Calculated properties

DFT (PBE) gives La2TiFeO6 (R-3) (-1% biaxial strain in the (0001) plane) a net moment of 0.40 μB per atom.

r2SCAN meta-GGA gives β-titanium a net moment of 1.43 μB per atom.

r2SCAN meta-GGA predicts that CrAl₃O₆ (R3) has a net moment of 0.00 μB per atom.

r²SCAN+rVV10 predicts that TiPt (Pm3̄m) (at the lattice parameters of HfPt) has a net moment of 0.47 μB per atom.

r2SCAN meta-GGA gives CsFeS₂ (Immm) (ε_biax = +3% in the (001) plane) a net moment of 0.00 μB per atom.

r2SCAN meta-GGA predicts that MoSnS₄ (Cmmm) (at the lattice parameters of VSnS₄) has a net moment of 0.28 μB per atom.

DFT (PBE) predicts that FeNiAs₆ (C2/m) has a net moment of 0.00 μB per atom.

LDA (VWN) predicts that PdPtNi₂ (P2/m) has a net moment of 0.50 μB per atom.

DFT-LDA predicts that CrVO4-type PVO₄ (AFM, alternating (001) planes) has a net moment of 0.00 μB per atom.

DFT-LDA predicts that Rb₂AgCrF₆ (Fm3̄m) ([110] axis strained uniaxially by -3%) has a net moment of 0.30 μB per atom.

r2SCAN meta-GGA predicts that Ca₃MnGe₂O₈ (C2/c) has a net moment of 0.36 μB per atom.

r²SCAN+rVV10 gives goethite (HFeO2) (Pnma) (spins alternating (010) planes) a net moment of 0.00 μB per atom.